Calculated properties

When an In atom (neighbours O at 2.08, 2.13, 2.13, 2.22 and 2.39 Å; nearest metal Zn at 3.13 Å; 2.81 Å from the defect) at an O vacancy with one H 3.2 Å away (charge 0; as H on metal; the missing O was bonded to 3 In and 1 Ga; the metals nearest to the vacant site are In at 1.9 Å, Zn at 2.1 Å, In at 2.3 Å, Ga at 3.0 Å and Ga at 3.5 Å) in a-InGaZnO4 (low density, 5.53 g/cc) is calculated with r²SCAN (remark: not checked against measurements; a learned potential made the glass; this method's Ga and In couplings were 30 to 70% too small in two measured radicals; the isotropic part lacks core polarization; this form is never the stable one in HSE06), the a_iso(¹¹⁵In) is 310 MHz, the principal ¹¹⁵In hyperfine coupling constant of least magnitude is 304 MHz, the ¹¹⁵In A-tensor principal value (middle by absolute value) is 304 MHz and the principal hyperfine parameter A_ii of ¹¹⁵In (largest in magnitude) is 323 MHz.
We ran HSE06 on r2SCAN geometries on an In atom (neighbours O at 2.01, 2.06, 2.09, 2.27 and 2.54 Å; nearest metal Ga at 3.30 Å; 3.92 Å from the defect) at an O vacancy with one H 3.2 Å away (charge 0; as H on metal; the missing O was bonded to 1 In and 2 Ga; the metals nearest to the vacant site are In at 1.6 Å, Ga at 2.0 Å, Ga at 2.7 Å, Ga at 3.5 Å and In at 3.7 Å) in indium gallium oxide (amorphous, 1 In per 1 Ga) (remark: not checked against measurements; a learned potential made the glass; this method's Ga and In couplings were 30 to 70% too small in two measured radicals; the isotropic part lacks core polarization; this form is never the stable one in HSE06) and found that its a_iso(¹¹⁵In) is 55.1 MHz, its principal ¹¹⁵In hyperfine coupling constant of least magnitude is 53.0 MHz, its ¹¹⁵In A-tensor principal value (middle by absolute value) is 53.1 MHz and its principal hyperfine parameter A_ii of ¹¹⁵In (largest in magnitude) is 59.2 MHz.